With r2SCAN, we obtain for a neutral V_{O} center in rhombohedral TaBiCa2O6 [R-3] (30-atom cell, from the pure elements) (remark: doubtful: the cells may differ in a second way, such as a distortion that only some of them made, so their differences needn't come from the stated change) a formation energy of 4.47 eV.

With r2SCAN, we obtain for the (10-10) surface of Sr3PdSn3Bi2 [P-62m] (14.1 Å film) a computed band gap of 0.00 eV.